DFT results

formula  space group  system  method  remark  electron affinity [eV]  lab value
Sb₂Te₃  R3̄m, No. 166  sheet, layer count 1  DFT-r2SCAN  -  4.03  -
ordered PbS₀.₅Te₀.₅  R3̄m, No. 166  (112̄0) slab, 8.7 Å thick film  DFT-PBEsol  -  3.68  -
Al₅GaSe₃S₃  -  sheet  DFT-PBEsol  doubtful  3.66  -
Ga3AsP2  Cmc21  (100) surface, 11.6 Å film  vdW-DF-cx  -  3.76  -
SnS  Pnma, No. 62  (010) slab, 8.1 Å thick film  DFT-PBE  -  3.98  SnS (Pnma): electron affinity = 3.65 eV (single crystal, 300 K, XPS and IPES)
InAl₂SbAs₂  Imm2, No. 44  (100) slab, 6.3 Å thick film  DFT-HSE06  -  4.63  -
MoSSe  -  sheet  DFT (LDA)  -  4.20  -
wurtzite LiCl  -  (112̄0) slab, 13.7 Å thick film  DFT-PBE  -  1.71  -
ordered In₀.₅Ga₀.₅S  P3̄m1, No. 164  sheet, layer count 1  PBE+D3(BJ)  doubtful  4.55  -
Cd₃Se₂S  Cmc2₁, No. 36  (010) slab, 7.4 Å thick film  DFT-r2SCAN  -  4.21  -
Cd2ZnS3  I-4m2  (100) surface, 8.1 Å film  PBE+D3(BJ)  -  4.20  -
ordered PbSe₀.₅Te₀.₅  R3̄m, No. 166  (112̄0) slab, 4.5 Å thick film  DFT (LDA)  -  3.84  -